DFT results

PBEsol predicts that the point defect Fe_Cr in C15 Cr2Nb [Fd-3m, No. 227] (1 out of 16) has a substitution energy of -0.09 eV.
r2SCAN+rVV10 predicts that La3NiPd2Sn3(10-10) [P-62m, No. 189] (film 6.6 angstroms in thickness) has a surface energy of 1.32 J/m².
HSE06 predicts that MnSn(10-11) [P6/mmm, No. 191] (film 7.4 angstroms in thickness) has a density of states within about 0.2 eV of the Fermi level of 0.299 states/eV per atom, a spin polarisation near the Fermi level of -21.28 % and a largest spin moment on one atom of 4.319 μB.
PBEsol gives the (010) surface of Ba2Ag [Pnma] (4.8 Å film) a surface energy of 0.44 J/m².
HSE06 predicts that Sc2Nb2Fe2SiGe3 [Cm] has a computed band gap of 0.00 eV.
PBEsol predicts that Nb4SnSe8 [F-43m] has a computed band gap of 0.00 eV.
PBEsol gives a neutral As vacancy (site 2 of 3) in Ga2Al4As3Sb3 [Pm] (24-atom cell) a computed gap between filled and empty levels of 0.000 eV.
PBEsol gives AlGa3Ni3Pd [R3, No. 146] a density of states within about 0.4 eV of the Fermi level of 0.361 states/eV per atom.
r2SCAN predicts that Bi2CoLa4 [Cmmm, No. 65] has a formation energy of -0.73 eV per atom.
rVV10 gives Na substituting for Hf in HfSe3 [P21/m] (12.5% Na) a density of states within about 0.4 eV of the Fermi level of 0.328 states/eV per atom.
HSE06 gives NbNiRh(010) [Amm2, No. 38] (film 7.2 angstroms in thickness) a computed band gap of 0.00 eV.
HSE06 predicts that the (10-10) facet of ruthenium monoboride (RuB) [P6_3/mmc, No. 194] (film 12.3 angstroms in thickness) (remark: doubtful: it includes the strain energy of another functional's geometry) has a surface energy of 2.40 J/m².